reaction Ta(NH3)* → Ta* + NH3* on N-terminated ε-TaN(10-11)
functional: harmonic transition-state theory on r²SCAN+rVV10//rev-vdW-DF2
remark: the same calculation in rev-vdW-DF2 missed its lab check on barriers
log₁₀ of the forward rate constant k_f (s⁻¹) at 200 °C: -0.8
log₁₀ of the forward rate constant k_f (s⁻¹) at 300 °C: 1.4
log₁₀ of the forward rate constant k_f (s⁻¹) at 400 °C: 3.0
log10 of the reverse reaction rate per site in s⁻¹ at unit coverages and 300 °C: 2.0

reaction Rh(CH3CH(CH2)CH3)Cl2* → Rh(CH3C(CH2)CH3)Cl2* + H* on Al/Rh-terminated RhAl(110)
functional: harmonic transition-state theory on rev-vdW-DF2
remark: this method missed its lab check on barriers; the saddle is mainly another motion than the bond's breaking; further bonds break past the saddle
log₁₀ of the forward rate constant k_f (s⁻¹) at 200 °C: 10.5
log₁₀ of the forward rate constant k_f (s⁻¹) at 300 °C: 10.9
log₁₀ of the forward rate constant k_f (s⁻¹) at 400 °C: 11.2
log10 of the reverse reaction rate per site in s⁻¹ at unit coverages and 300 °C: 6.1

bond scission in SiH2Cl2* yielding SiH2Cl* + Cl* on Si-terminated HfSi(210) (axes chosen so that b < c < a)
functional: harmonic transition-state theory on RPBE//rev-vdW-DF2
remark: it probably has a faster way to split
log₁₀ of the forward rate constant k_f (s⁻¹) at 200 °C: 11.8
log₁₀ of the forward rate constant k_f (s⁻¹) at 300 °C: 11.9
log₁₀ of the forward rate constant k_f (s⁻¹) at 400 °C: 12.0
log10 of the reverse reaction rate per site in s⁻¹ at unit coverages and 300 °C: 5.8
log10 of the reaction probability per incident gas molecule at 300 °C: -0.2

reaction NiCp2* → Ni(Cp)* + (Cp)* on Ni/Si-terminated NiSi(111) precovered with 2.6 Si per nm², supercell area of 1.54 nm²
functional: harmonic transition-state theory on r²SCAN+rVV10//rev-vdW-DF2
remark: the same calculation in rev-vdW-DF2 missed its lab check on clean surfaces' barriers; the path may rise further; only an estimate, as no saddle converged; may be too fast, as any rise to the separated fragments isn't counted
log₁₀ of the forward rate constant k_f (s⁻¹) at 200 °C: -0.7
log₁₀ of the forward rate constant k_f (s⁻¹) at 300 °C: 1.7
log₁₀ of the forward rate constant k_f (s⁻¹) at 400 °C: 3.5
log10 of the reaction probability per incident gas molecule at 300 °C: -4.6

RhCl(CO)2_ads + BH2_ads → Rh(CO)2_ads + BH2Cl_ads over Rh(111)
functional: harmonic transition-state theory on r²SCAN+rVV10//rev-vdW-DF2
remark: the same calculation in rev-vdW-DF2 missed its lab check on barriers; the slab's lower magnetic state isn't used
log10 of the forward rate coefficient in s⁻¹ per surface site at 200 °C, for unit coverages of the reactants: 4.9
log10 of the forward rate coefficient in s⁻¹ per surface site at 300 °C, for unit coverages of the reactants: 6.2
log10 of the forward rate coefficient in s⁻¹ per surface site at 400 °C, for unit coverages of the reactants: 7.1
log10 of the reverse reaction rate per site in s⁻¹ at unit coverages and 300 °C: 7.9

O2_ad → 2 O_ad on Pt(111)
functional: harmonic transition-state theory on RPBE//rev-vdW-DF2
log₁₀ of the forward rate constant k_f (s⁻¹) at 200 °C: 9.6
log₁₀ of the forward rate constant k_f (s⁻¹) at 300 °C: 10.3
log₁₀ of the forward rate constant k_f (s⁻¹) at 400 °C: 10.7
log10 of the reverse reaction rate per site in s⁻¹ at unit coverages and 300 °C: -3.7
log10 of the reaction probability per incident gas molecule at 300 °C: -6.7

(Cp)* → CHCHCHCHCH* step on the W(110) surface
functional: harmonic transition-state theory on RPBE//rev-vdW-DF2
log₁₀ of the forward rate constant k_f (s⁻¹) at 200 °C: 8.0
log₁₀ of the forward rate constant k_f (s⁻¹) at 300 °C: 8.8
log₁₀ of the forward rate constant k_f (s⁻¹) at 400 °C: 9.4
log10 of the reverse rate constant in s⁻¹ at 300 °C: 2.9

reaction cyclo[CCHCHCHCHCH]* → cyclo[CCCHCHCHCH]* + H* on Si-terminated TiSi(210) (axes b < c < a)
functional: harmonic transition-state theory on optB88-vdW//rev-vdW-DF2
remark: the same calculation in rev-vdW-DF2 missed its lab check on barriers
log₁₀ of the forward rate constant k_f (s⁻¹) at 200 °C: 4.0
log₁₀ of the forward rate constant k_f (s⁻¹) at 300 °C: 5.6
log₁₀ of the forward rate constant k_f (s⁻¹) at 400 °C: 6.7
log10 of the reverse reaction rate per site in s⁻¹ at unit coverages and 300 °C: 8.3

SiClI3* → SiClI2* + I* on the Si-terminated Mo3Si(110) surface
functional: harmonic transition-state theory on rev-vdW-DF2
remark: this method missed its lab check on barriers; the barrier may be too low, as DFT didn't follow the whole path
log₁₀ of the forward rate constant k_f (s⁻¹) at 200 °C: 10.7
log₁₀ of the forward rate constant k_f (s⁻¹) at 300 °C: 11.1
log₁₀ of the forward rate constant k_f (s⁻¹) at 400 °C: 11.3
log10 of the reverse reaction rate per site in s⁻¹ at unit coverages and 300 °C: 5.7
log10 of the reaction probability per incident gas molecule at 300 °C: 0.0

decomposition of surface-bound SiHCl2 to surface-bound SiHCl and chlorine adatom on Mo(321)
functional: harmonic transition-state theory on optB88-vdW//rev-vdW-DF2
remark: the same calculation in rev-vdW-DF2 missed its lab check on barriers
log₁₀ of the forward rate constant k_f (s⁻¹) at 200 °C: 12.3
log₁₀ of the forward rate constant k_f (s⁻¹) at 300 °C: 12.4
log₁₀ of the forward rate constant k_f (s⁻¹) at 400 °C: 12.4
log10 of the reverse reaction rate per site in s⁻¹ at unit coverages and 300 °C: 2.5

splitting of chemisorbed SiHI into adsorbed SiH and an iodine adatom on Si-terminated MoSi2(112) with the tetragonal structure
functional: harmonic transition-state theory on r²SCAN+rVV10//rev-vdW-DF2
remark: the same calculation in rev-vdW-DF2 missed its lab check on barriers; the surface itself rearranges
log₁₀ of the forward rate constant k_f (s⁻¹) at 200 °C: 11.0
log₁₀ of the forward rate constant k_f (s⁻¹) at 300 °C: 11.4
log₁₀ of the forward rate constant k_f (s⁻¹) at 400 °C: 11.6
log10 of the reverse reaction rate per site in s⁻¹ at unit coverages and 300 °C: 7.7

decomposition AlBrI* → AlI* + Br* over Al-terminated γ-TiAl(110)
functional: harmonic transition-state theory on RPBE//rev-vdW-DF2
log₁₀ of the forward rate constant k_f (s⁻¹) at 200 °C: 9.3
log₁₀ of the forward rate constant k_f (s⁻¹) at 300 °C: 9.8
log₁₀ of the forward rate constant k_f (s⁻¹) at 400 °C: 10.2
log10 of the reverse reaction rate per site in s⁻¹ at unit coverages and 300 °C: 11.2

CH2C(ads) → CH2(ads) + C(ads) on Cu(111)
functional: harmonic transition-state theory on rev-vdW-DF2
remark: this method missed its lab check on barriers
log₁₀ of the forward rate constant k_f (s⁻¹) at 200 °C: -14.5
log₁₀ of the forward rate constant k_f (s⁻¹) at 300 °C: -9.8
log₁₀ of the forward rate constant k_f (s⁻¹) at 400 °C: -6.5
log10 of the reverse reaction rate per site in s⁻¹ at unit coverages and 300 °C: 10.6

the reaction acac* + HCOOH* → Hacac* + HCOO* on Ir(111), Hacac: acetylacetone (enol), acac: acetylacetonate
functional: harmonic transition-state theory on RPBE//rev-vdW-DF2
log10 of the forward rate coefficient in s⁻¹ per surface site at 200 °C, for unit coverages of the reactants: 11.2
log10 of the forward rate coefficient in s⁻¹ per surface site at 300 °C, for unit coverages of the reactants: 11.4
log10 of the forward rate coefficient in s⁻¹ per surface site at 400 °C, for unit coverages of the reactants: 11.5
log10 of the reverse reaction rate per site in s⁻¹ at unit coverages and 300 °C: 10.1

dissociation of adsorbed CH3C(CH2)CH3 into CH3C(CH2)CH2* and H* on Al-terminated θ-CuAl2(001)
functional: harmonic transition-state theory on RPBE//rev-vdW-DF2
log₁₀ of the forward rate constant k_f (s⁻¹) at 200 °C: 4.3
log₁₀ of the forward rate constant k_f (s⁻¹) at 300 °C: 6.0
log₁₀ of the forward rate constant k_f (s⁻¹) at 400 °C: 7.2
log10 of the reverse reaction rate per site in s⁻¹ at unit coverages and 300 °C: 7.1
log10 of the reaction probability per incident gas molecule at 300 °C: -10.7

reaction CCN(a) → C2(a) + N(a) on RhSi(011) in the MnP structure with Si termination (axes b < a < c)
functional: harmonic transition-state theory on r²SCAN+rVV10//rev-vdW-DF2
remark: the same calculation in rev-vdW-DF2 missed its lab check on barriers
log₁₀ of the forward rate constant k_f (s⁻¹) at 200 °C: -14.3
log₁₀ of the forward rate constant k_f (s⁻¹) at 300 °C: -9.6
log₁₀ of the forward rate constant k_f (s⁻¹) at 400 °C: -6.2
log10 of the reverse reaction rate per site in s⁻¹ at unit coverages and 300 °C: 0.9

SiHOC(CH3)(CHC(CH3)(O))* → SiH* + acac* on Ru(10-11), acac: acetylacetonate
functional: harmonic transition-state theory on rev-vdW-DF2
remark: this method missed its lab check on barriers
log₁₀ of the forward rate constant k_f (s⁻¹) at 200 °C: 9.2
log₁₀ of the forward rate constant k_f (s⁻¹) at 300 °C: 9.8
log₁₀ of the forward rate constant k_f (s⁻¹) at 400 °C: 10.3
log10 of the reverse reaction rate per site in s⁻¹ at unit coverages and 300 °C: 1.5

the reaction CH3NH* → CH3* + NH* on Al/Co-terminated CoAl(110)
functional: harmonic transition-state theory on optB88-vdW//rev-vdW-DF2
remark: the same calculation in rev-vdW-DF2 missed its lab check on barriers
log₁₀ of the forward rate constant k_f (s⁻¹) at 200 °C: -0.1
log₁₀ of the forward rate constant k_f (s⁻¹) at 300 °C: 2.2
log₁₀ of the forward rate constant k_f (s⁻¹) at 400 °C: 3.8
log10 of the reverse reaction rate per site in s⁻¹ at unit coverages and 300 °C: -3.8

the reaction BCl2* → BCl* + Cl* on Co(0001)
functional: harmonic transition-state theory on rev-vdW-DF2
remark: this method missed its lab check on barriers; the saddle has no imaginary mode on a rigid slab; the saddle is mainly another motion than the bond's breaking
log₁₀ of the forward rate constant k_f (s⁻¹) at 200 °C: 12.1
log₁₀ of the forward rate constant k_f (s⁻¹) at 300 °C: 12.2
log₁₀ of the forward rate constant k_f (s⁻¹) at 400 °C: 12.2
log10 of the reverse reaction rate per site in s⁻¹ at unit coverages and 300 °C: 4.0

dissociation of adsorbed CH2C(CH2)NC(CH3)NC(CH2)CH2 into adsorbed CH2C(CH)NC(CH3)NC(CH2)CH2 and an adsorbed H atom on Ni-terminated δ-Ni2Si(100) (axes b < a < c)
functional: harmonic transition-state theory on optB88-vdW//rev-vdW-DF2
remark: the same calculation in rev-vdW-DF2 missed its lab check on barriers
log₁₀ of the forward rate constant k_f (s⁻¹) at 200 °C: 4.3
log₁₀ of the forward rate constant k_f (s⁻¹) at 300 °C: 5.8
log₁₀ of the forward rate constant k_f (s⁻¹) at 400 °C: 6.9
log10 of the reverse reaction rate per site in s⁻¹ at unit coverages and 300 °C: 10.5

reaction Ru(Cp)* + H* → Ru* + CpH* on Al-terminated RuAl(100)
functional: harmonic transition-state theory on rev-vdW-DF2
remark: this method missed its lab check on barriers; the path may rise further; only an estimate, as no saddle converged
log10 of the forward rate coefficient in s⁻¹ per surface site at 200 °C, for unit coverages of the reactants: -11.5
log10 of the forward rate coefficient in s⁻¹ per surface site at 300 °C, for unit coverages of the reactants: -7.0
log10 of the forward rate coefficient in s⁻¹ per surface site at 400 °C, for unit coverages of the reactants: -3.8
log10 of the reverse reaction rate per site in s⁻¹ at unit coverages and 300 °C: 7.4

SiClF* → SiF* + Cl* on the Si-terminated Mo5Si3(110) surface
functional: harmonic transition-state theory on optB88-vdW//rev-vdW-DF2
remark: the same calculation in rev-vdW-DF2 missed its lab check on barriers
log₁₀ of the forward rate constant k_f (s⁻¹) at 200 °C: 3.6
log₁₀ of the forward rate constant k_f (s⁻¹) at 300 °C: 5.2
log₁₀ of the forward rate constant k_f (s⁻¹) at 400 °C: 6.3
log10 of the reverse reaction rate per site in s⁻¹ at unit coverages and 300 °C: 3.4

the reaction CH3CH* → CH2CH* + H* on N/Ti-terminated TiN(100)
functional: harmonic transition-state theory on rev-vdW-DF2
remark: this method missed its lab check on barriers
log₁₀ of the forward rate constant k_f (s⁻¹) at 200 °C: 1.2
log₁₀ of the forward rate constant k_f (s⁻¹) at 300 °C: 3.3
log₁₀ of the forward rate constant k_f (s⁻¹) at 400 °C: 4.8
log10 of the reverse reaction rate per site in s⁻¹ at unit coverages and 300 °C: 5.1

the reaction AlH2(iPr-amd)* → AlH2* + iPr-amd* on Al/Ni-terminated NiAl(110), iPr-amd: N,N'-diisopropylacetamidinate
functional: harmonic transition-state theory on r²SCAN+rVV10//rev-vdW-DF2
remark: the same calculation in rev-vdW-DF2 missed its lab check on barriers; a much lower path may exist; further bonds break past the saddle
log₁₀ of the forward rate constant k_f (s⁻¹) at 200 °C: -21.2
log₁₀ of the forward rate constant k_f (s⁻¹) at 300 °C: -15.3
log₁₀ of the forward rate constant k_f (s⁻¹) at 400 °C: -11.2
log10 of the reverse reaction rate per site in s⁻¹ at unit coverages and 300 °C: -6.0
log10 of the reaction probability per incident gas molecule at 300 °C: -10.1

the reaction MoCp2(NH)* + H* → MoCp(NH)* + CpH* on Mo/N-terminated β-Mo2N(001)
functional: harmonic transition-state theory on r²SCAN+rVV10//rev-vdW-DF2
remark: the same calculation in rev-vdW-DF2 missed its lab check on barriers; the program warned about an electronic state; a lower path, on which other bonds change too, may exist
log10 of the forward rate coefficient in s⁻¹ per surface site at 200 °C, for unit coverages of the reactants: -2.2
log10 of the forward rate coefficient in s⁻¹ per surface site at 300 °C, for unit coverages of the reactants: 0.6
log10 of the forward rate coefficient in s⁻¹ per surface site at 400 °C, for unit coverages of the reactants: 2.6

*H2O + *I → *HI + *OH on Ni(111)
functional: harmonic transition-state theory on optB88-vdW//rev-vdW-DF2
remark: the same calculation in rev-vdW-DF2 missed its lab check on barriers
log10 of the forward rate coefficient in s⁻¹ per surface site at 200 °C, for unit coverages of the reactants: -5.9
log10 of the forward rate coefficient in s⁻¹ per surface site at 300 °C, for unit coverages of the reactants: -2.8
log10 of the forward rate coefficient in s⁻¹ per surface site at 400 °C, for unit coverages of the reactants: -0.7
log10 of the reverse reaction rate per site in s⁻¹ at unit coverages and 300 °C: 10.3

surface reaction Al(C2H5)3Br(ads) + TiBr3(ads) → Al(C2H5)2Br(ads) + Ti(C2H5)Br3(ads) on Al-terminated Al3Ti(110)
functional: harmonic transition-state theory on rev-vdW-DF2
remark: this method missed its lab check on barriers; the program warned about an electronic state; the barrier may be too low, as DFT didn't follow the whole path; a reactant or product has no intact minimum
log10 of the forward rate coefficient in s⁻¹ per surface site at 200 °C, for unit coverages of the reactants: 7.5
log10 of the forward rate coefficient in s⁻¹ per surface site at 300 °C, for unit coverages of the reactants: 8.2
log10 of the forward rate coefficient in s⁻¹ per surface site at 400 °C, for unit coverages of the reactants: 8.8

breakup of surface-bound SiH2Br into surface-bound SiHBr and H fragments on (021)-oriented, Si-terminated C49 TiSi2 (crystal axes chosen so that a < c < b)
functional: harmonic transition-state theory on rev-vdW-DF2
remark: this method missed its lab check on barriers; the barrier may be too low, as DFT didn't follow the whole path
log₁₀ of the forward rate constant k_f (s⁻¹) at 200 °C: 8.3
log₁₀ of the forward rate constant k_f (s⁻¹) at 300 °C: 9.2
log₁₀ of the forward rate constant k_f (s⁻¹) at 400 °C: 9.8
log10 of the reverse reaction rate per site in s⁻¹ at unit coverages and 300 °C: 7.2